First-principles data

Compound, Symmetry, System, Theory, Remark, Result
the intermediate in the aqueous cleavage of the Zn-Se bond of Zn(OH)(H2O)2-SeH (a cluster model of ZnSe) by HCl, -, "3 further explicit waters, etchant at 1 mol/L, its parts already together, a path on which the metal first binds the new group; at this point: with the bond whole and a new group other than water on the metal", ωB97M-V/SMD//B3LYP-D4, -, "Wiberg bond order (WBO) of the zinc–selenium bond to the leaving group 0.36; IAO partial charge of the central Zn 1.42 e; partial charge on the leaving selenium from intrinsic atomic orbital analysis -0.76 e; WBI(Zn–Cl, new bond) 0.24"
the transition state of the gas-phase reaction Hf(N(CH3)2)3Cp + SiH(NH2)3 → HfH(N(CH3)2)3 + Si(NH2)3(cyclo[CHCHCHCHCH]), -, singlet path; second reactant: a molecular model of a hydride on nitride; surface modeled: silicon nitride, ωB97X-D3(BJ), "another of the model's groups binds in the highest saddle, which may lie too low", incipient Si–C bond distance 2.09 angstrom; Mayer bond order of the incipient Si···C bond 0.74
reaction 2 Ni(CH2CHCH2)Cp(g) + 6 Al(CH3)2Cl(g) → Ni2Al3(s) + 3 Al(CH3)Cl2(g) + 7 C2H2(g) + 11 CH3(g), -, -, ωB97M(2) with measured sublimation enthalpies and rev-vdW-DF2's formation energy of the solid, the same calculation in ωB97M-V missed its lab check, "change in enthalpy on reaction, ΔH, at 298 K 31.04 eV"
amorphous Ga-Zn mixed oxide with a molar Ga-to-Zn ratio of 1:2, -, "O atom (bonded to 1 Ga and 3 Zn; to 1 Ga and 2 Zn without the defect; 2.71 Å from the defect) at an O vacancy (charge 0; the missing O was bonded to 4 Zn; nearest metals Zn at 1.5 Å, Zn at 1.6 Å, Zn at 1.9 Å, Zn at 2.2 Å and Zn at 3.1 Å)", DFT-r2SCAN, such values missed their lab check; a learned potential made the glass, ¹⁷O quadrupole coupling constant (C_Q) -3.37 MHz; quadrupolar asymmetry parameter ηQ 0.74
Ruddlesden-Popper phase Ca₄Ti₃O₁₀, -, "(001) epilayer with 0% biaxial strain, sp. gr. P21/c", DD-PBE0 on r²SCAN+rVV10 geometries, not checked against measurements; the Ruddlesden-Popper cell can't hold tilts that may lower it, computed energy band gap 4.05 eV
alpha-quartz silica, #154, "fluorine-aluminum pair (Fᵢ–Al_Si), overall spin moment 1 μB when the defect charge is +1, 0 μB when it is 0", DFT-r2SCAN, the same atoms are lower as another defect; one charge would lose its carrier to a band; depends on the cell's size; from an extrapolated curve; such values missed their lab check, "Franck–Condon shift dFC in charge state +1, from the geometry of charge state 0 0.40 eV; electron–phonon coupling strength (Huang–Rhys factor) in charge state +1, from the geometry of charge state 0 5.7"
amorphous In-Ga-Zn-O (In:Ga:Zn = 3:1:2), -, "O atom (bonded to 4 In; 3.90 Å from the defect) at an O vacancy with one H 3.6 Å away (charge -1; as H on metal; the missing O was bonded to 3 In and 1 Ga; the metals nearest to the vacant site are Zn at 1.5 Å, Ga at 1.6 Å, In at 2.5 Å, Zn at 2.8 Å and Zn at 3.5 Å)", DFT-r2SCAN, "not checked against measurements; a learned potential made the glass; it may ionize in a larger cell; metals trap two of the electrons, and in HSE06 such forms are almost never as stable as charge +1; without the cell's charged background, about 0.2 eV higher per unit of positive charge; with the core hole its sign may differ", initial-state O 1s core-level binding energy shift relative to the O average in the defect-free film -0.14 eV; initial-state O 1s core-level binding energy shift relative to the same atom in the defect-free structure -0.07 eV
single Ru adatom at a square-microfacet (A-type) step on Ru(0001) with Zn occupying every third site along its edge, -, -, DFT-PBEsol, "the same calculation in r2SCAN+rVV10 missed its lab check on barriers; the adatom is metastable, as it's lower once it enters or rearranges the surface; a lower route may have been missed; the added element's arrangement is assumed", "migration barrier on the upper terrace, by hopping 0.851 eV; step-descent barrier by hopping, from the upper step edge 1.069 eV"